Task: estimate the DFT-r2SCAN result for MnAsSe (Pmn2₁, orthorhombic).
Answer: atomic volume 20.5 A^3/atom

Q: What does DFT-HSE06 give for LiBiMo₂O₈ (I4̄, tetragonal)?
A: The computed direct band gap is 4.08 eV, the computed fundamental gap including spin–orbit effects is 3.18 eV and the computed smallest direct gap including spin–orbit coupling (SOC) is 3.65 eV.

Task: estimate the r²SCAN+rVV10 result for C₂₀H₁₈CoN₆O₁₀ (P1̄, triclinic).
Answer: shortest Co–O bond length 2.08 Å

Q: What does DFT-r2SCAN give for Nb₂Ni₂Al (Cmmm, orthorhombic)?
A: The reflectance at 450 nm is 57 %, the reflectance at 550 nm is 57 %, the reflectance at 633 nm is 57 % and the reflectance at 650 nm is 57 %.

Task: estimate the DFT-r2SCAN result for LaPd₅As₂ (Immm, orthorhombic).
Answer: elastic stiffness C44 5.2 GPa, elastic stiffness C55 35.2 GPa and elastic stiffness C66 30.3 GPa

Q: What does r²SCAN+rVV10 shifted to the HSE06 gap give for CsThSe2F (P21/m)?
A: The lowest photon energy with direct absorption coefficient α_dir ≥ 1 μm⁻¹ is 3.60 eV, the computed offset of the absorption onset above the band gap is 0.24 eV, the lowest photon energy with direct absorption coefficient α_dir ≥ 10 μm⁻¹ is 3.75 eV, the α_dir(589 nm) is 0.00 per μm and the limiting efficiency of a 0.5-micrometre-thick solar cell based on the direct absorption spectrum is 0.9 %.

Q: What does DFT-r2SCAN give for La₂Cu₂Zn₃ (C2/m, monoclinic)?
A: The absorptive part of the interband relative permittivity at 3 eV is 8.0 and the absorptive part of the interband relative permittivity at 5 eV is 6.5.

Task: estimate the DFT-r2SCAN result for Y₂IrCuC (P4/mmm, tetragonal).
Answer: Bader volume averaged over Y sites 15.5 Å3, Bader volume averaged over Ir sites 26.0 Å3, Bader volume averaged over Cu sites 25.2 Å3 and Bader volume averaged over C sites 11.5 Å3

Task: estimate the r²SCAN shifted to the HSE06 gap result for K₂CN₂ (potassium cyanamide) (C2/m, monoclinic).
Answer: RI (long-wavelength limit) 1.70, ε∞ 2.88, refractive index n (λ = 589 nm) 1.73, optical birefringence (λ → ∞) 0.432, Δn at 589 nm 0.474 and Abbe coefficient 31

Task: estimate the DFT-r2SCAN result for CeGeOSe2 (P21/m).
Answer: average Bader charge of Ce 2.13 e, average Bader charge of Ge 0.78 e, average Bader charge of O -1.26 e and average Bader charge of Se -0.82 e

Q: What does DFT-r2SCAN give for TaPd₁₂Au₃ (P4/mmm, tetragonal)?
A: The atomic volume is 15.5 A^3/atom.

Task: estimate the DFT-r2SCAN result for Mg₂Pd₃P₂ (C2/m, monoclinic).
Answer: formation enthalpy -0.61 eV per atom

Task: estimate the r²SCAN+rVV10 result for tetragonal urea (CH₄ON₂).
Answer: valence-band hole effective mass within the ab plane 4.9 m_0 and mh* (∥ c) 5.2 m_0

Task: estimate the DFT-r2SCAN result for Sr₂Ir₃AuSb₄ (P4̄m2, tetragonal).
Answer: CIE 1976 lightness 72, CIELAB a* 2, CIE b* 5 and C*ab 6

Q: What does r²SCAN+U+rVV10 give for Tl₂MnBr₂Cl₂ (C2/m, monoclinic)?
A: The mh* along b is 0.82 m_0, the hole effective mass mh* at 18° to the [101] axis is 0.85 m_0 and the effective mass of holes at 21° to the c-axis is 1.5 m_0.

Q: What does DFT-r2SCAN give for YAg6Al6 (Immm)?
A: The bare plasma frequency ωpl is 5.10 eV, the Fermi velocity vF (rms) is 8.75 ×10⁵ m/s, the product of resistivity and mean free path is 17.0 ×10⁻¹⁶ Ω m², the minimum unscreened plasma frequency is 4.62 eV, the largest principal plasma frequency is 5.91 eV and the resistivity scaling figure of merit ρλ for the best axis is 13.1 ×10⁻¹⁶ Ω m².